Calculated properties

- OH-terminated amorphous SiO2 (4.1 OH nm⁻²), reaction O-H* + Mo(NtBu)2(NMe2)2 → O-Mo(NtBu)2(NMe2)* + HNMe2 (Mo(NtBu)2(NMe2)2 = bis(tert-butylimido)bis(dimethylamido)molybdenum) at a full inhibitor layer of trimethoxy(propyl)silane (bound by Si(nPr)(OMe)3 + H* → SiC5H13O2* + CH4O; 2.8 per nm²), 1.45 nm² cell, gas at 10 Pa: transition-state theory on ωB97M-V//r²SCAN+rVV10 (remark: not checked against measurements; from a constrained structure, not a true saddle; one patch of a glass that a learned potential made; the slab has a lower form; with estimated vibrations) decadic logarithm of the rate coefficient in s⁻¹ for reaction out of the adsorbed state at 250 °C -36.9